- iridium thermal ALD on the Ir(211) surface by alternating Ir(CH2CHCH2)3 and O3 pulses, doses: 10 Pa for 2 s then 100 Pa for 10 s, with 5 s purges: a mean-field microkinetic model on rev-vdW-DF2 (worse than guessing on published processes) (remark: this model missed its lab check; every site acts as a step edge in the model; the precursor already loosens a ligand as it lands; the model has no sink for the precursor's carbon, so any that stays limits growth; saturation is unsure, as dense layers rebuild the surface; unlimited, CVD-like growth from an endless supply of gas, with solid C favoured; the outcome rests on a by-product's vapour pressure, which is very unsure) net per-cycle Ir growth at 400 °C 60 atoms/nm²